Computed values

crystal  space group  system  functional  remark  substitution energy E_sub [eV]
Co3NiAs3S5  R3  Zn substituting for Co, 1 in 6  DFT-r2SCAN  -  0.47
kotulskite (PdTe)  P63/mmc  I substituting for Te, 1 in 16  DFT-HSE06  -  0.69
Zr2Si2TeSe  P4mm  As substituting for Si, 1 in 8  PET-OMAD-S (machine-learned potential)  doubtful: it relaxed to a cell whose proportions differ from the given one's by over 8%  -0.23
LaPt3Sn  P2  Al substituting for Sn, 1 in 6  PET-OMAD-S (machine-learned potential)  -  -0.52
Al2CuRh  Fm-3m  Si_Al, 1-in-16 replacement  MS-B86bl  doubtful: it includes the strain energy of another functional's geometry  0.81
pyrochlore In2O7Si2  -  Zn_In, 1-in-8 replacement  r2SCAN+rVV10  -  1.95
Be4FeSi  F-43m  Mn_Fe, 1-in-8 replacement  MS2  doubtful: it includes the strain energy of another functional's geometry  0.58
CuIrMg4  I422  Cd_Mg, 1-in-32 replacement  DFT-r2SCAN  -  0.26